According to r2SCAN on HSE06 geometries, a defect pair of Lu replacing Hf and W replacing Hf (Lu_Hf–W_Hf) in monoclinic HfO2 (#14) (charge 0, spin 1/2, about C1 symmetry, nucleus: Lu with 7 O at 2.14 to 2.33 Å, part of the defect, 3.3 Å from the atom with the most spin) has a net spin within the atom's Voronoi cell of 0.001 electrons.
According to PBEsol on HSE06 geometries, a defect pair of Be replacing Si and vanadium replacing Si in 4H-CSi (#186) (4H polytype, charge -2, spin 1/2, on the hexagonal site of Si and the quasi-cubic site of Si, about Cs symmetry, nucleus: V with 4 C at 1.85 to 2.09 Å, part of the defect and with the most spin) has a net spin within the atom's Voronoi cell of 0.915 electrons.